ZrO$_{2}$ (P$\bar{6}$2m) | r2SCAN | ΔH$_{f}$ -3.62 eV per atom [lab value: ZrO2 (monoclinic, P21/c): formation enthalpy -261.5 kcal/mol (298 K)]
BiSeBr (P$\bar{3}$m1) | rev-vdW-DF2 | ΔH$_{f}$ -0.56 eV per atom
Heusler Co$_{2}$MnSb (Fm$\bar{3}$m) | r2SCAN | ΔH$_{f}$ -0.17 eV per atom
B1 BeO | r2SCAN | ΔH$_{f}$ -2.47 eV per atom [lab value: BeO (P63mc): formation enthalpy -599 kJ/mol (298 K)]
BaCoGa$_{6}$ (P4/mmm) | r2SCAN | ΔH$_{f}$ -0.32 eV per atom
scheelite-type CaMoO$_{4}$ (I4$_{1}$/a) | r2SCAN+rVV10 | ΔH$_{f}$ -2.79 eV per atom [lab value: formation enthalpy -1546 kJ/mol (tetragonal, 298 K)]
Nd$_{2}$YSbO$_{7}$ (C222$_{1}$) | PBEsol | ΔH$_{f}$ -2.91 eV per atom
GaV$_{5}$F$_{24}$ (P$\bar{1}$) | r2SCAN+rVV10 | ΔH$_{f}$ -3.02 eV per atom
HfMnAs (Pnma) | r2SCAN | ΔH$_{f}$ -0.76 eV per atom
Hf$_{7}$V$_{9}$Si$_{8}$ (P4mm) | r2SCAN | ΔH$_{f}$ -0.73 eV per atom
Mg$_{5}$Ag$_{9}$ (Cm) | LDA | ΔH$_{f}$ -0.21 eV per atom
Sc2Hf4ZrNbN8 (P4/mmm) | r2SCAN | ΔH$_{f}$ -1.91 eV per atom
Zn$_{2}$InAlAs$_{2}$S$_{2}$ (P2$_{1}$) | r2SCAN | ΔH$_{f}$ -0.70 eV per atom
Y$_{2}$ScInN$_{4}$ (P2/c) | r2SCAN | ΔH$_{f}$ -1.47 eV per atom
Ac$_{2}$Pd$_{6}$Si (R$\bar{3}$m) | r2SCAN | ΔH$_{f}$ -0.86 eV per atom
La$_{3}$Ga$_{4}$ClF (R3m) | r2SCAN+rVV10 | ΔH$_{f}$ -1.62 eV per atom